Computed values

## NiPtRhW (I-4m2), neutral nickel-site vacancy (V<sub>Ni</sub>), simulation box of 32 atoms
GGA-PBEsol results
density of states N(E) averaged over approximately E<sub>F</sub> ± 0.4 eV: 0.712 states/eV per atom

## LaIrCoSi2 (I-4m2), Mn substituting for Co, 1 in 5
GGA-PBEsol results
density of states N(E) averaged over approximately E<sub>F</sub> ± 0.4 eV: 0.566 states/eV per atom

## Cd<sub>3</sub>MnS<sub>2</sub>Se<sub>2</sub> (C2/m)
vdW-DF2 results
density of states N(E) averaged over approximately E<sub>F</sub> ± 0.4 eV: 0.213 states/eV per atom
near-E<sub>F</sub> spin polarization: 55.69 %
highest spin magnetic moment among all atomic sites: 4.204 μB

## AgBa<sub>2</sub>In<sub>3</sub>Sn<sub>4</sub> (P-4m2)
GGA-PBEsol results
density of states N(E) averaged over approximately E<sub>F</sub> ± 0.4 eV: 0.378 states/eV per atom

## As<sub>2</sub>ScY<sub>2</sub> (P4/mbm), aluminum-for-arsenic substitution (Al<sub>As</sub>), 1-in-12 replacement
GGA-PBEsol results
density of states N(E) averaged over approximately E<sub>F</sub> ± 0.4 eV: 0.742 states/eV per atom

## ordered BaSn<sub>0.75</sub>Ge<sub>2.25</sub> (Cm)
HSE12s results
density of states N(E) averaged over approximately E<sub>F</sub> ± 0.4 eV: 0.368 states/eV per atom

## CMo<sub>3</sub>N<sub>5</sub>Nb<sub>3</sub> (P3m1), phosphorus-for-carbon substitution (P<sub>C</sub>), 1-in-4 replacement
rMS-RPBEl results
density of states N(E) averaged over approximately E<sub>F</sub> ± 0.4 eV: 0.446 states/eV per atom

## AgSb<sub>4</sub>Sn<sub>5</sub> (Fmmm)
r2SCAN meta-GGA results
density of states N(E) averaged over approximately E<sub>F</sub> ± 0.4 eV: 0.461 states/eV per atom

## Sr3TiFe2O9 (P-3m1), Ru substituting for Fe, 1 in 6
PBEsol+U results
density of states N(E) averaged over approximately E<sub>F</sub> ± 0.4 eV: 0.299 states/eV per atom
near-E<sub>F</sub> spin polarization: 21.00 %
net spin magnetisation per cell: 21.81 μB
highest spin magnetic moment among all atomic sites: 4.217 μB

## cubic CTi<sub>2</sub>, germanium-for-titanium substitution (Ge<sub>Ti</sub>), 1-in-32 replacement
r²SCAN-L results
density of states N(E) averaged over approximately E<sub>F</sub> ± 0.4 eV: 0.563 states/eV per atom

## Cu<sub>2</sub>La<sub>2</sub>O<sub>5</sub> (Pbam), lutetium-for-lanthanum substitution (Lu<sub>La</sub>), 1-in-8 replacement
GGA-PBEsol results
density of states N(E) averaged over approximately E<sub>F</sub> ± 0.4 eV: 0.261 states/eV per atom

## Ti2Rh6B (Fm-3m), neutral B-on-Rh antisite, 36-atom cell
GGA-PBEsol results
density of states N(E) averaged over approximately E<sub>F</sub> ± 0.4 eV: 0.519 states/eV per atom